DFT results

1. hydroxylated MgO(111), with 13.1 bridging OH per nm², surface O atom (bonded to 6 Mg; 2.3 Å below the surface's top heavy atom; one of 12 alike): r²SCAN+rVV10 oxygen–magnesium bond length 2.10 Å